According to r2SCAN on HSE06 geometries, Si on Al's site next to Ti on Al's site in wurtzite AlN (P63mc) (charge +1, spin 1/2, about C1 symmetry, nucleus: Al with 4 N at 1.88 to 1.89 Å, 3.13 Å from the atom with the most spin) has a ²⁷Al CQ of -1.76 MHz and a spin-up minus spin-down electron count in the atom's Voronoi cell of 0.004 electrons.

According to DFT (r2SCAN), an O atom (bonded to 2 In and 2 Ga; to 2 In and 1 Ga without the defect; 3.67 Å from the defect) at interstitial H (charge -1; as H on metal; nearest metals In at 1.8 Å, In at 2.2 Å, In at 2.5 Å, Ga at 3.0 Å and Ga at 3.2 Å) in indium gallium oxide (amorphous, 1 In per 1 Ga) (remark: such values missed their lab check; a learned potential made the glass; usually not the lowest form at this charge) has a C_Q(¹⁷O) of 3.06 MHz and a quadrupolar asymmetry parameter ηQ of 0.55.

At the r2SCAN+rVV10 level, the reaction Si-Si + H2S → Si-SH + H-Si of one molecule with one Si-Si bond in amorphous SiC:H with a hydrogen content of 42 at.% (simulation cell Si₄₀C₄₄H₆₀) (at one 2.39 Å bond picked as typical, with the attacked Si bonded to 1 H, 2 C and 1 Si, and the leaving Si to 2 C and 2 Si at angles of 95°, 115° and 130° to the bond, with the molecule beside it, before it reacts) (remark: the glass is a bond-switching model) shows a distance d between the Si at the site of attack and the leaving Si of 2.38 Å, a Si···S separation of the attacked centre and the guest molecule's S of 4.52 Å, a separation between the incoming molecule's S and the transferred H of 1.35 Å and a distance between the leaving Si and the transferred H of 5.37 Å.

According to r2SCAN+rVV10, C₂H₆ adsorbed on low-cristobalite SiO₂(101) with a surface F density of 4.9 nm⁻² (coverage 0.61 per nm², intact) has a total Bader charge summed over the adsorbate atoms, net of nuclear charge of 0.01 e and an adsorbate-induced shift of the vacuum level of -0.06 eV.

According to r2SCAN+rVV10, the reaction P-O + CH3OH → P-OCH3 + H-O of one molecule with one P-O bond in phosphosilicate glass (P/Si molar ratio 0.125, simulated as Si₃₂P₄O₇₄) (at one 1.56 Å bond picked as typical, with the attacked P bonded to 4 O, and the leaving O to 1 P and 1 Si at an angle of 124° to the bond, before the molecule comes) (remark: the glass is a bond-switching model) has a Bader charge on P at the site of attack of 3.77 e and a q_Bader(leaving O) of -1.59 e.

According to PBEsol on HSE06 geometries, the nitrogen-yttrium pair (NO–YZr) in zircon (ZrSiO₄) (charge 0, spin 1, about Cs symmetry, nucleus: Zr with 7 O at 2.06 to 2.30 Å and 1 N at 2.26 Å, 2.26 Å from the atom with the most spin) (remark: the isotropic part is numerically unsure by about 3 MHz; the isotropic part lacks core polarization) has an a_iso(⁹¹Zr) of 8.36 MHz.

At the HISS level, Ga substituting for Hf near the a-HfO₂/a-InGaZn₄O₇ interface (6.0 Å into the amorphous HfO2 from interface 2, at a site bonded to 6 O, Fermi level at the VBM of amorphous InGaZn4O7, against α-Ga and hcp Hf) (remark: one site in one model; not converged with the cell's size; a hybrid's energy for a metal is a doubtful reference; not checked against measurements) shows a formation energy of the defect with charge q = +3 of 3.94 eV.

At the r2SCAN+rVV10//rev-vdW-DF2 level, the surface reaction CHCHCHCHCC(ads) + O(ads) → CCHCHCHCC(ads) + OH(ads) on Rh(100) (remark: the same calculation in rev-vdW-DF2 missed its lab check) shows an Ea relative to separately adsorbed reactants of 0.98 eV.

At the hybrid DFT (HSE06) level, the silicon-hydrogen pair (Si(In)–Hᵢ) in zinc-blende indium phosphide (charge +1, spin 1/2, about C3v symmetry, nucleus: In with 4 P at 2.54 to 2.59 Å, 6.86 Å from the atom with the most spin, mean of 3 alike) (remark: this charge is never the stable one; the isotropic part lacks core polarization) shows a smallest-magnitude principal value of the ¹¹⁵In hyperfine tensor of 107 MHz, an intermediate-magnitude principal value of the ¹¹⁵In hyperfine tensor of 108 MHz and a largest-magnitude principal value of the ¹¹⁵In hyperfine tensor of 130 MHz.

According to r2SCAN on r2SCAN+rVV10 geometries, the reaction Nb-O + NH3 → Nb-NH2 + H-O of one molecule with one Nb-O bond in Nb₂O₅ in the amorphous state (at one 1.84 Å bond picked for a low transition state, with the attacked Nb bonded to 5 O, and the leaving O to 2 Nb at an angle of 132° to the bond) (remark: the same calculation in r2SCAN+rVV10 missed its lab check on reaction energies; a learned potential made the glass; other bonds change too; the search is unsure in glasses with a metal) has an energy of the product minus that of the free molecule plus the empty glass of -0.89 eV.

At the level of a mean-field microkinetic model on rev-vdW-DF2 (worse than guessing on published processes), thermal ALD of CoSi on Co/Si-terminated CoSi(100) from Co2(CO)8, then SiH2I2 (doses: 10 Pa for 2 s then 100 Pa for 10 s, with 5 s purges) (remark: this model missed its lab check; growth from the precursor alone may be false; the model has no sink for the precursor's carbon, so any that stays limits growth; some by-products' volatility is assumed; by-products leave only because the model's crowding weakens their binding; self-limited growth, off the film's composition, with solid SiO2 favoured) shows a net areal density of Si atoms added per cycle at 100 °C of 1.7 atoms/nm².

According to r2SCAN+rVV10, one F atom on free-standing graphene with a divacancy whose 4 rim atoms each carry one H (at the transition state for passing through) (remark: the highest hop lies on one face, not in the crossing; within the noise) has a harmonic wavenumber ν̃ of the 3rd highest guest mode (rigid sheet) of 66 cm-1.

At the hybrid DFT (HSE06) level, barium incorporated on the hafnium sublattice (BaHf) in monoclinic hafnium oxide (P2₁/c, No. 14) (charge -1, spin 1/2, about C1 symmetry, nucleus: O with 3 Hf at 2.05 to 2.12 Å, 2.66 Å from the atom with the most spin) (remark: this charge is never the stable one) shows a ¹⁷O isotropic hyperfine coupling constant of -6.24 MHz, an A_dip(¹⁷O) (A∥ = A_iso + 2A_dip) of -4.14 MHz, an oxygen-17 quadrupole coupling constant (QCC) of -0.74 MHz, an electric field gradient asymmetry parameter of 0.78, a spin-up minus spin-down electron count in the atom's Voronoi cell of 0.023 electrons and a PAW-sphere s spin population of the atom of 0.001 electrons.

At the RPBE ΔSCF on r2SCAN+rVV10 geometries level, a C atom (bonded to 3 H and N; C-N 1.44 Å) of intact adsorbed Al(NMe2)3 on CoSi₂(111) (bare, Si-Co-Si termination) (coverage 0.91 per nm²) (remark: not checked against measurements; the hole is probably overscreened in this small cell) shows a core-level C 1s binding-energy shift (relative to C bonded to 3 H and N in gaseous Al(NMe2)3, after adding the adsorbate-free surface's work function) of -0.72 eV.

At the rev-vdW-DF2 level, the bond-breaking step that turns adsorbed AlHF₂ into adsorbed AlF₂ plus hydrogen adatom on Al/Ru-terminated RuAl(110) shows a dTS(Al-H), breaking bond of 2.52 Å, a magnitude of the imaginary frequency at the transition state in the rigid-slab approximation of 401 cm-1, a transition-state net Bader charge of the adsorbate of 0.05 e and an E_ZPE(TS) − E_ZPE(IS) of -0.05 eV.

At the DFT (r2SCAN) level, an O atom (bonded to 1 In, 1 Ga and 2 Zn; 2.93 Å from the defect) at interstitial H (charge +1; as a hydroxyl; nearest metals Zn at 2.3 Å, Ga at 2.4 Å, Zn at 2.5 Å, Ga at 2.6 Å and Zn at 3.1 Å) in amorphous In-Ga-Zn-O (In:Ga:Zn = 1:1:4) (remark: such values missed their lab check; a learned potential made the glass; includes a lasting rearrangement of the glass) shows a C_Q(¹⁷O) of 1.91 MHz and a quadrupolar asymmetry parameter ηQ of 0.35.

According to r2SCAN+rVV10, a bilayer of HfSSe (Se-Hf-S from the bottom) on HfSSe (S-Hf-Se from the bottom) in AbC AbC stacking (sites lettered from the bottom, anions in capitals) (remark: not checked against measurements) has a valence band maximum at the Γ point with respect to the top-surface vacuum level of -6.093 eV, a VBM weight on layer 1 from the bottom of 50 %, a VBM weight on layer 2 from the bottom of 50 %, an E_CBM(M) − E_vac (top side) of -5.008 eV, a layer-projected weight of the conduction band minimum (CBM) on layer 1 from the bottom of 50 % and a layer-projected weight of the conduction band minimum (CBM) on layer 2 from the bottom of 50 %.

At the rev-vdW-DF2 level, MoOBr adsorbed on Si-terminated Mo3Si(110) precovered with 17.7 Si per nm² (1.35 nm² cell) (remark: the surface itself rearranges; the search may have missed a lower arrangement of the layer) shows a q_Bader(ads) of -1.01 e, a ΔΦ_ads of 0.36 eV and a highest-frequency harmonic mode of the adsorbate of 646 cm-1.

At the hybrid DFT (HSE06) level, Hf on Al's site next to a vacancy of Al in α-Al2O3 (R-3c) (in its lowest form at each charge) (remark: not checked against measurements) shows a relaxation volume (charge state -2, electron reservoir at the VBM) of 14.1 Å³, a V_rel (q = -2, EF = CBM) of -2.4 Å³, a biaxial strain coefficient of the formation energy ((001) plane, tensile strain positive) in charge state -2, Fermi energy at the valence-band maximum of -398 meV/%, a dE_f/dε for uniaxial stress ∥ [100] (ε > 0 in tension, q = -2, EF = E_VBM, min. over orientations) of -168 meV/% and a max. dE_f/dε over orientations (uniaxial stress ∥ [100], tensile ε > 0, q = -2, EF = E_VBM) of -90 meV/%.

At the ωB97M-V on a saddle from the learned potential OrbMol-v2 level, the homogeneous gas reaction in which CrO₂Cl₂ and AlH(CH₃)₂ swap ligands to yield CrH(O)₂Cl and Al(CH₃)₂Cl (remark: not checked against measurements; DFT didn't confirm this saddle) shows an Eel(TS) − Eel(separated reactants) for singlet step 2 of 2 of -104.8 kJ mol⁻¹.

At the DFT (LDA) level, the tetragonal (P42/nmc) phase of Hf₀.₅Zr₀.₅O₂ with cation-site Al on 6.25% of cation sites and anion-site Cl on 3.12% of anion sites (stress-free, one quasi-random Hf15Zr15Al2O62Cl2 cell) (remark: not checked against measurements; the cell is held, and may deform if free) shows an average high-frequency dielectric constant ε∞ of 5.29.

At the r2SCAN+rVV10//rev-vdW-DF2 level, MoCl₅ adsorbed on CO-precovered Mo(321) with 7.2 CO per nm² (1.11 nm² cell) (remark: the same calculation in rev-vdW-DF2 missed its lab check on clean surfaces; the layer rearranges into a higher form than its reference, and a lower one may exist; it may split as it lands; an adsorbed state may be short-lived) shows a coverage-induced change in adsorption energy from the clean surface (positive if weaker) of 3.08 eV.

At the r2SCAN+rVV10 level, the short-circuited Ni(111)/Pca2_1-Hf₀.₅Zr₀.₅O₂(001)/Ni(111) heterostructure (8 cation planes thick, ordered alloy, fcc Ni strained to fit the film, abrupt single-domain model, polarization counted from cubic fluorite, planes counted from the interface that the polarization points away from) (remark: not checked against measurements) shows an average cation Bader charge in cation layer 1 of 2.56 e, an average cation Bader charge in cation layer 2 of 2.67 e, an average cation Bader charge in cation layer 3 of 2.67 e, an average cation Bader charge in cation layer 4 of 2.67 e, an average cation Bader charge in cation layer 5 of 2.67 e and an average cation Bader charge in cation layer 6 of 2.67 e.

According to LAK on r2SCAN geometries, an In atom (bonded to 5 O; 3.05 Å from the defect) at an O vacancy holding two H (charge 0; as two H on metals; the missing O was bonded to 2 In and 2 Zn; nearest metals Zn at 1.9 Å, In at 2.2 Å, In at 2.5 Å, Zn at 2.7 Å and Zn at 3.6 Å) in indium zinc oxide (amorphous, 1 In per 5 Zn) (remark: such values missed their lab check, which had only other elements; a learned potential made the glass) has a QCC C_Q for In-115 of 345 MHz.